Simulation summary

When an O atom (bonded to 2 In and 1 Ga; 3.38 Å from the defect) at an O vacancy (charge +2; the missing O was bonded to 2 In and 2 Ga; nearest metals In at 2.0 Å, Ga at 2.3 Å, Ga at 2.4 Å, In at 2.5 Å and In at 3.5 Å) in amorphous InGaO_x (In/Ga = 1/2) is calculated with r²SCAN (remark: such values missed their lab check; a learned potential made the glass; the sign means little, as η is near 1), the NQCC C_Q for ¹⁷O is -2.79 MHz and the asymmetry ηQ of the quadrupole coupling tensor is 0.93.
When an O atom (bonded to 2 In and 1 Ga at 1.88 to 2.20 Å) in amorphous indium gallium zinc oxide with an atomic ratio of In:Ga:Zn = 3:2:1 (quenched sample no. 5, free of defects) is calculated with LAK on r²SCAN geometries (remark: such values missed their lab check; a learned potential made the glass), the NQCC C_Q for ¹⁷O is 4.39 MHz.
When an O atom (bonded to 3 In and 1 Zn; 3.00 Å from the defect) at an O vacancy holding one H (charge -1; as H on metal; the missing O was bonded to 3 In and 1 Zn; nearest metals In at 1.9 Å, In at 2.1 Å, In at 2.6 Å, Zn at 2.7 Å and In at 2.9 Å) in amorphous InZnO_x (In/Zn = 2/1) is calculated with r²SCAN (remark: such values missed their lab check; a learned potential made the glass; it may ionize in a larger cell; metals trap two of the electrons, and in HSE06 such forms are almost never as stable as charge +1), the NQCC C_Q for ¹⁷O is 1.26 MHz and the asymmetry ηQ of the quadrupole coupling tensor is 0.63.
We ran r²SCAN on an O atom (bonded to 3 Ga; 3.56 Å from the defect) at an O vacancy holding two H (charge 0; as two H on metals; the missing O was bonded to 1 In and 2 Ga; nearest metals Ga at 2.0 Å, In at 2.0 Å, Ga at 2.4 Å, Ga at 3.0 Å and Ga at 3.2 Å) in amorphous InGaO_x (In/Ga = 1/5) (remark: such values missed their lab check; a learned potential made the glass) and found that its NQCC C_Q for ¹⁷O is 4.82 MHz and its asymmetry ηQ of the quadrupole coupling tensor is 0.43.
When an O atom (bonded to 2 Ga and 2 Zn; 2.92 Å from the defect) at an O vacancy (charge +2; the missing O was bonded to 2 Ga and 1 Zn; nearest metals Zn at 2.2 Å, Ga at 2.9 Å, Ga at 3.4 Å, Ga at 3.4 Å and Zn at 3.4 Å) in amorphous Ga-Zn oxide (Ga:Zn = 2:1) is calculated with LAK on r²SCAN geometries (remark: such values missed their lab check; a learned potential made the glass; includes a lasting rearrangement of the glass), the NQCC C_Q for ¹⁷O is 2.64 MHz.